DFT results

Compound & Space group & Method & Remark & Result & measured \\
\hline
Y₆CoI₁₀ (yttrium cobalt iodide) & P1̄, #2 & r2SCAN+rVV10 & - & μ_0M_s 0.019 T & - \\
Fe₂Ni₅Pt₅ intermetallic & C2/m, #12 & DFT-r2SCAN & - & V/N 13.0 A^3/atom & - \\
HfV₂ intermetallic & I4/mmm, #139 & DFT-r2SCAN & - & EFG tensor eigenvalue V_zz for Hf 7.23 ×10²¹ V/m²; EFG asymmetry parameter η at the Hf site 0.51; size of the Hf NMR quadrupolar coupling C_Q 589 MHz; highest ν_NQR(Hf) 123 MHz; EFG tensor eigenvalue V_zz for V 1.02 ×10²¹ V/m²; EFG asymmetry parameter η at the V site 0.28 & - \\
MgHf₂Pd₂ intermetallic & P4/mbm, #127 & DFT-r2SCAN & - & ε_2^inter(3 eV) 11; ε_2^inter(5 eV) 7.3 & - \\
C₁₀H₁₀F₄N₃NbO & Cc, #9 & r2SCAN+rVV10 & - & electron band mass 7.00 m₀ & - \\
CsDyS2 & R-3m & r2SCAN+rVV10 & - & Bader partial charge averaged over Cs sites 0.79 e; Bader partial charge averaged over Dy sites 1.97 e; Bader partial charge averaged over S sites -1.38 e & - \\
Ti₅Rh₆Ge (titanium rhodium germanide) & P2/m, #10 & DFT-r2SCAN & - & fractional change in magnetic moment per fractional change in volume 0.45; bulk modulus under hydrostatic loading 207 GPa & - \\
Cr2Ni9Rh & P4/mmm & DFT-r2SCAN & - & EFG tensor eigenvalue V_zz for Cr 0.09 ×10²¹ V/m²; EFG asymmetry parameter η at the Cr site 0.00; size of the Cr NMR quadrupolar coupling C_Q 0.323 MHz; highest ν_NQR(Cr) 0.161 MHz; EFG tensor eigenvalue V_zz for Rh -0.79 ×10²¹ V/m²; EFG asymmetry parameter η at the Rh site 0.00 & - \\
FeP₂O₇ & P1̄, #2 & r2SCAN+U & - & total magnetic moment per atom 0.00 μ_B/atom & - \\
Cs₂LiMoF₆ (cesium lithium molybdenum fluoride) & Fm3̄m, #225 & r2SCAN+U & - & largest on-site spin moment (sphere-integrated) 1.77 μB & - \\
LaTiF7 & P21/c & DFT-r2SCAN & - & V/N 15.5 A^3/atom & - \\
CsGeVCl6 & P312 & r2SCAN+U+rVV10 & - & size of the Ge NMR quadrupolar coupling C_Q 4.75 MHz; highest ν_NQR(Ge) 0.792 MHz; EFG tensor eigenvalue V_zz for V 7.05 ×10²¹ V/m²; EFG asymmetry parameter η at the V site 0.00; size of the V NMR quadrupolar coupling C_Q 8.86 MHz; highest ν_NQR(V) 1.90 MHz & - \\
Sr₈InGa₂ intermetallic & Imm2, #44 & DFT-r2SCAN & - & total magnetic moment per atom 0.09 μ_B/atom & - \\
BaTi(PO₄)₂ & P3̄m1, #164 & DFT-r2SCAN & - & Ba 5p electron count per atom (filled states) 6.0; occupied Ba 5p band center relative to the valence band maximum -10.23 eV; Ti 3d electron count per atom (filled states) 1.9; occupied Ti 3d band center relative to the valence band maximum -4.21 eV; P 3p electron count per atom (filled states) 1.0; occupied P 3p band center relative to the valence band maximum -4.95 eV & - \\
Ba₃Tb₂O₅Cl₂ & I4/mmm, #139 & r2SCAN shifted to the HSE06 gap & 4f levels left out & lowest photon energy with direct absorption coefficient α_dir ≥ 1 μm⁻¹ 5.77 eV; calculated absorption onset energy minus bandgap 0.77 eV; lowest photon energy with direct absorption coefficient α_dir ≥ 10 μm⁻¹ 6.26 eV; direct absorption coefficient at 589 nm 0.00 per μm; ideal solar cell efficiency for a 0.5 μm thick absorber with direct absorption only 0.0 % & - \\
ordered Ta₀.₅Nb₀.₅Mo₃ & P4/mmm, #123 & DFT-r2SCAN & - & first-neighbor distance r(Mo–Mo) 2.75 Å; distance between the nearest niobium and molybdenum atoms 2.75 Å; distance between the nearest tantalum and molybdenum atoms 2.76 Å & - \\
Ni21Zn2B20 & I4/mmm & DFT-r2SCAN & - & wavelength at the reflectance minimum 660 nm; reflectance at the dip 43 % & - \\
AuBi intermetallic & Cmcm, #63 & DFT-r2SCAN & - & formation energy from the elements 0.00 eV per atom & - \\
C30H28N6NiO4S2 & P-1 & r2SCAN+rVV10 & - & C 2p electron count per atom (filled states) 2.7; occupied C 2p band center relative to the valence band maximum -5.85 eV; O 2p electron count per atom (filled states) 4.3; occupied O 2p band center relative to the valence band maximum -6.03 eV; S 3p electron count per atom (filled states) 4.3; occupied S 3p band center relative to the valence band maximum -2.90 eV & - \\
RbTl₂ZrI₈ (rubidium thallium zirconium iodide) & P1̄, #2 & r2SCAN+rVV10 & - & N(E_F) 0.041 per eV per atom & - \\
CuZn2F8 & P-1 & DFT-HSE06 & - & magnitude of the largest Cu magnetic moment within atomic spheres 0.59 μB; magnitude of the largest F magnetic moment within atomic spheres 0.17 μB & - \\
Cs3Nd2ScTe6 & C2/m & r2SCAN+rVV10 & - & valence-band separation E_v1 − E_v2 0.00 eV & - \\
Mn3Am2Sb4S12 & C2/m & DFT-r2SCAN & - & distance between the nearest manganese and sulfur atoms 2.41 Å; distance between the nearest antimony and sulfur atoms 2.47 Å; distance between the nearest americium and sulfur atoms 2.89 Å & - \\
La2Cu3AuGa4 & P-4m2 & DFT-r2SCAN & - & V/N 18.9 A^3/atom & - \\
Ti₂CrNi intermetallic & Fm3̄m, #225 & DFT-r2SCAN & - & intraband plasma frequency 3.03 eV; r.m.s. Fermi speed 3.08 ×10⁵ m/s; ρ_0λ product 18.1 ×10⁻¹⁶ Ω m²; charge-current spin polarization P_j 6 % & - \\
CsTbS₂ (cesium terbium sulfide) & P6₃/mmc, #194 & r2SCAN+rVV10 & 4f levels left out & first-order pressure coefficient of the electronic gap -38.1 meV/GPa; calculated band-gap deformation potential dE_g/d ln V 1.81 eV; calculated volume deformation potential of the minimum direct band gap 2.17 eV; bulk modulus under hydrostatic loading 47.5 GPa & - \\
LaNb2O6Cl & Pnma & DFT-r2SCAN & - & V/N 15.1 A^3/atom & - \\
Mg2Mn3O8 & Pmn21 & r2SCAN+U & - & E_above_hull 0.0 meV per atom; crystallographic density D_x 4.29 g/cm³ & - \\
C18H38N4O8 & P-1 & r2SCAN+rVV10 shifted to the HSE06 gap & - & static refractive index n(0) 1.59; electronic contribution to the dielectric constant 2.52; real refractive index (589 nm) 1.60; long-wavelength birefringence 0.108; birefringence value (Δn) at λ = 589 nm 0.115; Abbe number (ν_d) 65 & - \\
BaYAgTe₃ (barium yttrium silver telluride) & P2₁/m, #11 & r2SCAN+rVV10 & - & occupied Te 5s band center relative to the valence band maximum -10.69 eV; Te 5p electron count per atom (filled states) 4.9; occupied Te 5p band center relative to the valence band maximum -2.20 eV & - \\
beta-Sb₂Te₃ & - & r2SCAN+rVV10 & - & formation energy from the elements -0.05 eV per atom & Sb2Te3 (rhombohedral, R-3m): formation enthalpy -56.5 kJ/mol (298 K) \\
Y3NiPd2 & P4/mmm & DFT-r2SCAN & - & real part of the dielectric constant at a wavelength of 633 nm -4.9; imaginary dielectric function ε_2(633 nm) 9.6 & - \\